DFT results

Nb8B4Sn2SeS (Imm2, #44) | SevenNet-l3i5 (machine-learned potential) | isotropic shear modulus μ (Hill approximation) 46.49 GPa | modulus of elasticity (Hill average) 122.3 GPa | highest Γ-point phonon frequency of the simulation cell 577.1 cm^-1 | alloy formation enthalpy from the P-6m2 parent compounds Nb4B2SnS and Nb4B2SnSe 5.367 meV atom⁻¹ | νH 0.315 | polycrystalline P-wave velocity 4.804 km s⁻¹
(11-20) Al2IrLa surface (R3m, #160), d_slab = 6.5 Å | HSE06 (remark: doubtful: it includes the strain energy of another functional's geometry) | surface energy 1.4 J m⁻²
(100) Cd5S3Se2 surface (Imm2, #44), d_slab = 8.4 Å | HSE06 | IP 6.5 eV
Mo5Ti2 (R-3m, #166) | EAM (force field) | incompressibility 197 GPa
Nb3Ir (Pm-3n), Sb substituting for Nb, 1 in 24 | r2SCAN | unit-cell edge length a 5.156 angstrom | average distance from the dopant site to its 14 nearest neighbors 3.026 angstrom | volume change per atom 0.324 %
half-Heusler BiNiZr | MACE-MPA-0 (machine-learned potential) | polycrystalline P-wave velocity 4.333 km s⁻¹ | transverse acoustic velocity vT in polycrystalline form 2.240 km s⁻¹ | Debye temperature from elastic constants 273.0 K
GaAgTeSe (I2_12_12_1, #24) | LC-ωPBE | alloy formation enthalpy from the P-4m2 parent compounds AgGaTe2 and AgGaSe2 8.233 meV atom⁻¹
Sn2SSe3 (P2/m, #10), sheet, 1-layer-thick film | HSE06 | theoretical minimum direct band gap 1.700 eV